{"formula": "tetragonal Al7Ga8ZnCu15PbTe32", "sg": "#81", "xc": "HSEsol", "calculated VBM–CBM gap [eV]": 0.9}
{"formula": "orthorhombic Zn5Cd2Cu2GeS10", "sg": "#25", "xc": "DD-r2SCANH with spin-orbit coupling", "calculated VBM–CBM gap [eV]": 0.9}
{"formula": "triclinic TiGa4Sc3O12", "sg": "#2", "xc": "DFT (r2SCAN)", "calculated VBM–CBM gap [eV]": 0.8}
{"formula": "monoclinic Cu2YCsOI4", "sg": "#10", "xc": "DFT (r2SCAN)", "calculated VBM–CBM gap [eV]": 2.1}